First-principles data

Task: estimate the r2SCAN, with a core hole result for Zn$_4$V$_2$O$_9$ [P2$_1$] (element: O).
Answer: average O 1s core-electron binding energy (CEBE) in the core-hole approach 528.55 eV and range of O 1s core-level binding energies across sites 0.87 eV